* WLu₂O₆ (space group P2/c): HSE06 theoretical least direct gap 4.75 eV, theoretical band gap with spin-orbit coupling 4.66 eV